Calculated properties

## Mo2SSe3, sheet, +2.25% biaxial strain in its plane
r2SCAN meta-GGA results
energy relative to the unstrained cell: 14.38 meV/atom
mean in-plane stress, positive in tension: 3.149 N/m